Simulation summary

MgZnSe$_2$ (space group #160), Br$_{\mathrm{Se}}$ (next to 3 Mg and 1 Zn), site fraction 1/14 / DFT (PBE) / calculated largest gap near E$_F$ 1.659 eV / calculated occupied-unoccupied gap 0.000 eV
Ta4Nb2N3 (space group C2/m), Sb substituting for Ta, 8.33% Sb / r2SCAN meta-GGA / DOS within ~0.4 eV of E$_F$ 0.378 states/eV per atom